{"compound": "uncovered (110) face of molybdenum", "system": "surface Mo atom (bonded to 10 Mo, and to 2 C of the adsorbate; 0.1 Å above the adsorbate-free surface's top heavy atom) beside reacted tricarbonyl(2,3-dimethylbutadiene)ruthenium (split into C8H10O2Ru (on Mo) and CO (on Mo)), adsorbate coverage of 0.89 per nm²", "method": "RPBE ΔSCF on r2SCAN+rVV10 geometries", "remark": "its lab check passed, but had no case like this; other products may be lower", "core-level Mo 3d5/2 binding energy (from the Fermi level, calibrated to one measured line) [eV]": 227.65, "core-level Mo 3d5/2 binding-energy shift (relative to the substrate's own line) [eV]": -0.24}